Calculated properties

At the revTPSS level, a 2D sheet of ordered W₀.₅Mo₀.₅Te₂ shows an EA of 3.65 eV.

According to RPBE, a 2D sheet of Br₂Cd has an EA of 4.14 eV.